First-principles data

mullite-type Al2Ga2Bi2O9
functional: DFT (r2SCAN)
Bader volume averaged over Bi sites: 20.2 Å^3
Bader volume averaged over Ga sites: 8.5 Å^3
Bader volume averaged over Al sites: 3.2 Å^3
Bader volume averaged over O sites: 13.6 Å^3

Sb3O4F (space group P2/c, no. 13)
functional: DFT (r2SCAN)
Bader volume averaged over Sb sites: 20.4 Å^3
Bader volume averaged over O sites: 14.1 Å^3
Bader volume averaged over F sites: 14.5 Å^3

Am4Cm6O19 (space group Cm)
functional: DFT (r2SCAN)
Bader volume averaged over Am sites: 15.0 Å^3
average Bader volume of Cm: 16.1 Å^3
Bader volume averaged over O sites: 12.8 Å^3

HfLa2CaP4 (space group P2/m, no. 10)
functional: DFT (r2SCAN)
Bader volume averaged over Ca sites: 13.1 Å^3
Bader volume averaged over La sites: 21.8 Å^3
Bader volume averaged over Hf sites: 14.6 Å^3
Bader volume averaged over P sites: 30.4 Å^3

InNi2Sc8 (space group C2/m, no. 12)
functional: DFT (r2SCAN)
Bader volume averaged over Sc sites: 15.7 Å^3
Bader volume averaged over Ni sites: 34.6 Å^3
Bader volume averaged over In sites: 43.9 Å^3

RhSi (space group P21/c)
functional: DFT (r2SCAN)
Bader volume averaged over Rh sites: 16.1 Å^3
Bader volume averaged over Si sites: 10.3 Å^3

Sc6AsP2Se3 (space group C2/m, no. 12)
functional: DFT (r2SCAN)
Bader volume averaged over Sc sites: 11.0 Å^3
Bader volume averaged over As sites: 29.2 Å^3
Bader volume averaged over P sites: 27.7 Å^3
Bader volume averaged over Se sites: 29.4 Å^3

magnesium scandium sulfide (MgSc2S4) (space group Pnma, no. 62)
functional: DFT (r2SCAN)
Bader volume averaged over Mg sites: 6.2 Å^3
Bader volume averaged over Sc sites: 10.3 Å^3
Bader volume averaged over S sites: 30.6 Å^3

Sr2Pd6SiSb (space group C2/m)
functional: DFT (r2SCAN)
Bader volume averaged over Sr sites: 19.8 Å^3
Bader volume averaged over Pd sites: 22.9 Å^3
Bader volume averaged over Si sites: 12.9 Å^3
Bader volume averaged over Sb sites: 26.0 Å^3

TiGeTe4 (space group Cmc21, no. 36)
functional: r²SCAN+rVV10
Bader volume averaged over Ti sites: 11.1 Å^3
Bader volume averaged over Ge sites: 18.9 Å^3
Bader volume averaged over Te sites: 34.9 Å^3

NpK3Rb2O6 (space group C2/m, no. 12)
functional: DFT (r2SCAN)
Bader volume averaged over Rb sites: 25.3 Å^3
Bader volume averaged over K sites: 21.2 Å^3
Bader volume averaged over Np sites: 13.4 Å^3
Bader volume averaged over O sites: 17.2 Å^3

Tl6SeI2Br2 (space group C2/m, no. 12)
functional: r²SCAN+rVV10
Bader volume averaged over Tl sites: 32.3 Å^3
Bader volume averaged over Se sites: 33.5 Å^3
Bader volume averaged over I sites: 45.8 Å^3
Bader volume averaged over Br sites: 34.0 Å^3

CsAg2BiS3 (space group P21/c)
functional: r²SCAN+rVV10
Bader volume averaged over Cs sites: 35.2 Å^3
Bader volume averaged over Ag sites: 22.4 Å^3
Bader volume averaged over Bi sites: 21.5 Å^3
Bader volume averaged over S sites: 27.3 Å^3

Pu2BrCl5 (space group Pm)
functional: r²SCAN+U
Bader volume averaged over Pu sites: 19.5 Å^3
Bader volume averaged over Br sites: 31.8 Å^3
Bader volume averaged over Cl sites: 26.6 Å^3

AuNb3C2 (space group P63/mmc, no. 194)
functional: DFT (r2SCAN)
Bader volume averaged over Nb sites: 12.3 Å^3
Bader volume averaged over Au sites: 23.2 Å^3
Bader volume averaged over C sites: 11.6 Å^3

Pt6MnMg (space group P4/mmm, no. 123)
functional: DFT (r2SCAN)
Bader volume averaged over Mg sites: 4.9 Å^3
Bader volume averaged over Mn sites: 9.5 Å^3
Bader volume averaged over Pt sites: 17.7 Å^3